Computed values

a Si vacancy near the interface of SiO2 on 4H-SiC(11-20) (5.3 Å into the 4H-SiC from interface 1, at a site bonded to 4 C) was studied in HISS (remark: one site in one model; shallow levels aren't counted; the defect moves or rebonds away from this site), where its stable charge with the Fermi level at the VBM of 4H-SiC equals 2 e and its stable charge with the Fermi level at the CBM of 4H-SiC equals -3 e. a near-interface carbon interstitial in Al$_{2}$O$_{3}$/4H-SiC(0001) (3.1 Å from interface 1 on the amorphous Al$_{2}$O$_{3}$ side, Si face (0001) of 4H-SiC, q = +2: 1 Al + 2 O bonds, q = -4: 4 Al bonds) was studied in HISS (remark: one site in one model; shallow levels aren't counted; includes a wider rearrangement of the stack; the defect moves or rebonds away from this site; its depth differs with its charge), where its stable charge with the Fermi level at the VBM of 4H-SiC equals 2 e and its stable charge with the Fermi level at the CBM of 4H-SiC equals -4 e.